Task: estimate the ωB97X-D3(BJ) result for gaseous RhO(OH)⁻ (quartet, anion of: hydroxooxorhodium).
Answer: mode 1 harmonic frequency (6 modes sorted low to high) 147 cm^-1, mode 2 harmonic frequency (6 modes sorted low to high) 150 cm^-1, mode 3 harmonic frequency (6 modes sorted low to high) 490 cm^-1, mode 4 harmonic frequency (6 modes sorted low to high) 598 cm^-1, mode 5 harmonic frequency (6 modes sorted low to high) 843 cm^-1 and mode 6 harmonic frequency (6 modes sorted low to high) 3885 cm^-1

Q: What does transition-state theory on r2SCAN+rVV10 give for the reaction MoCl5 → MoCl4* + Cl* at a full inhibitor layer of 3-hexyne (bound by hexyne → C6H9* + ½ H2; 3.2 per nm²), less one molecule per cell, on pristine Ru(0001) (A = 1.57 nm², P = 10 Pa) (remark: not checked against measurements; an unconfirmed saddle; with estimated vibrations)?
A: The lg(r<sub>net</sub> / s⁻¹) per site, competing pathways excluded, T = 250 °C is 4.1, the lg(r<sub>net</sub> / s⁻¹) per site, competing pathways excluded, T = 400 °C is 4.1 and the lg(r<sub>net</sub> / s⁻¹) per site, competing pathways excluded, T = 550 °C is 4.0.

Q: What does r2SCAN-D4//PBE0-D3(BJ) give for the gas-phase reaction GeH3(CF3) → GeH2 + CHF3 (remark: the same calculation in ωB97M-V missed its lab check)?
A: The ΔH‡_298K for a single step is 231.2 kJ/mol.

Task: estimate the B2GP-PLYP-D3(BJ)//ωB97X-D3(BJ) result for the gas-phase ion-pair formation e⁻ + AuMe(CNMe) → AuMe⁺ + CNMe⁻ (as loosely held pieces) + e⁻ (CNMe: methyl isocyanide) (remark: not checked against measurements).
Answer: 0 K thermochemical threshold energy 11.53 eV

Q: What does HSE06-D3(BJ)//r2SCAN+rVV10 give for the reaction O-H* + HfI4 → O-HfI3* + HI on hydroxylated monoclinic ZrO<sub>2</sub>(-111) with 4.5 bridging OH nm⁻² (cell footprint 1.33 nm²) (remark: r2SCAN+rVV10 missed its lab check on barriers; a lower path may exist; other bonds change too)?
A: The apparent barrier (transition state vs. separated reactants) is -2.76 eV.

Task: estimate the DD-r2SCAN result for N<sub>O</sub>-C<sub>O</sub> in bixbyite In<sub>2</sub>O<sub>3</sub> in Ia-3, cubic (most stable geometry for each charge state) (remark: not checked against measurements).
Answer: minimum principal component of the elastic dipole tensor, charge state +3, Fermi level at the valence band maximum (positive for expansion) 12.6 eV, intermediate principal component of the defect elastic dipole in charge state +3, Fermi energy at the valence-band maximum, positive for a defect that expands the host 13.5 eV and largest principal value of the elastic dipole tensor in charge state +3 with the Fermi level at the VBM (positive for lattice expansion) 16.7 eV

Q: What does HSE06 give for oxygen vacancy near the a-Al<sub>2</sub>O<sub>3</sub>/a-InGaZn<sub>4</sub>O<sub>7</sub> interface (6.7 Å deep in a-InGaZn<sub>4</sub>O<sub>7</sub> from interface 2, bonded to 1 Ga, 1 In and 1 Zn, for E<sub>F</sub> at the valence band edge of a-InGaZn<sub>4</sub>O<sub>7</sub> and O<sub>2</sub> molecules as the reservoir) (remark: one site in one model; not converged with the cell's size; a lower structure may be missing; not checked against measurements)?
A: The E<sub>f</sub> (q = +2) is 0.14 eV.

Task: estimate the r2SCAN+rVV10//rev-vdW-DF2 result for an adlayer of atomic C on Si-terminated CoSi2(111) (1.12 nm² cell) (remark: not checked against measurements; the surface itself rearranges; at best metastable in rev-vdW-DF2; may be far too high, as forms that rebuild the surface were set aside).
Answer: average formation energy per adsorbed species at 11.7 per square nanometre, relative to CH<sub>4</sub> and H<sub>2</sub> in the gas phase 2.67 eV

Q: What does PBEsol give for CaTiO<sub>3</sub> (perovskite, 8 f.u. cell, 3 La in place of Ca, 3 Al in place of Ti) (single quasirandom supercell with P1 symmetry at zero stress) (remark: not checked against measurements)?
A: The calculated band gap is 2.20 eV.

Task: estimate the r2SCAN on r2SCAN+rVV10 geometries result for a C atom (in C2H6Si; bonded to 3 H and Si; one of 2 alike) of the adsorbed product of the step O-SiMe2(NMe2)* + H → O-SiMe2* + HNMe2 (earlier: SiMe2(NMe2)2 binds at O-H and loses NMe2 as HNMe2) on α-cristobalite SiO2(101) with 4.9 single silanols per nm² (coverage 0.61 per nm²) (remark: the product may have lower forms).
Answer: ground-state QTAIM charge of C -0.77 e, Bader atomic charge q(C) in the core-hole final state, hole charge counted -1.43 e, change in adsorbate Bader electron population from the ground state to the core-hole state (overestimates electron transfer) 0.12 and peak-to-peak variation of the initial-state carbon 1s shift among like atoms 0.08 eV

Q: What does transition-state theory on CCSD(T)//PBE0-D3(BJ) give for the gas-phase reaction ZrCp(NMe2)3 + HF → ZrCpF(NMe2)2 + HNMe2 (remark: not checked against measurements; the reactants first form a complex; the barrier from the reactants' complex may be much higher)?
A: The log10 of the effective first-order rate constant in s⁻¹ for 100 Pa of coreactant at 300 °C is 6.2 and the log10 of the effective first-order rate constant in s⁻¹ for 100 Pa of coreactant at 400 °C is 5.5.

Task: estimate the r2SCAN + Boltzmann transport with a constant mean free path result for Ba3Ga2Al3 in P63/mmc (r2SCAN structure) (remark: not checked against measurements).
Answer: Δρ<sub>⊥</sub>/ρ<sub>0</sub> (orbital, averaged over three axes, Bλ = 100 T·nm) 2.1 %, Δρ<sub>⊥</sub>/ρ<sub>0</sub> (orbital, averaged over three axes, Bλ = 1000 T·nm) 48 %, relative resistivity change from orbital motion in a longitudinal magnetic field, averaged over three axes at Bℓ = 100 T nm 1.0 % and relative resistivity change from orbital motion in a longitudinal magnetic field, averaged over three axes at Bℓ = 1000 T nm 14 %

Q: What does B2GP-PLYP-D3(BJ)//ωB97X-D3(BJ) give for gaseous TiCp(OH)3 (name: (cyclopentadienyl)trihydroxotitanium) (remark: not checked against measurements)?
A: The vertical ionization energy is 9.14 eV, the adiabatic ionization energy is 8.31 eV, the adiabatic electron affinity is 0.43 eV and the vertical electron detachment energy of the anion is 0.98 eV.

Task: estimate the r2SCAN result for F on O's site in amorphous In-Ga-Zn oxide (In:Ga:Zn = 3:2:1) (remark: a learned potential made the glass; not checked against measurements; some of its traps are shallow in r2SCAN, and may ionise in a larger cell).
Answer: standard deviation of the ε(+1/-1) transition level across defect sites 0.30 eV

Task: estimate the transition-state theory on r2SCAN+rVV10 result for the reaction [C4H11O3P]* + Mo(PhEt)2 → [C4H11O3P]Mo(PhEt)* + PhEt (Mo(PhEt)2 = bis(ethylbenzene)molybdenum) at a full inhibitor layer of butylphosphonic acid (bound by BuPO3H2 → PC4H10O3* + ½ H2; 5.4 per nm²) on pristine W(110) (A = 1.48 nm², P = 10 Pa) (remark: not checked against measurements; from a constrained structure, not a true saddle; with estimated vibrations).
Answer: k<sub>B</sub> T² d ln k/dT for the reaction from the adsorbed state at 250 °C 6.62 eV, log10 A (s⁻¹), reaction from the adsorbed state, 250 °C 11.6, log10(k/s⁻¹) from the adsorbed state at 250 °C -52.1 and log10 γ (γ = reaction probability per collision) at 250 °C -65.5

Task: estimate the HSE06 on r2SCAN geometries result for an O atom (bonded to 1 In, 1 Ga and 2 Zn; 3.99 Å from the defect) at interstitial H (charge -1; as a hydroxyl; nearest metals In at 2.5 Å, Ga at 2.6 Å, Ga at 2.7 Å, In at 2.8 Å and Ga at 2.9 Å) in amorphous InGaZnO4 (remark: such values missed their lab check; a learned potential made the glass; metals trap two of the electrons, and in HSE06 such forms are almost never as stable as charge +1).
Answer: ¹⁷O NMR quadrupolar coupling parameter C_Q -2.76 MHz